Simulation summary

rutile VO2 (100) (slab thickness = 6.9 Å) was studied in LDA (remark: doubtful), where its average DOS within approximately ±0.2 eV of the Fermi level equals 0.869 states/eV per atom.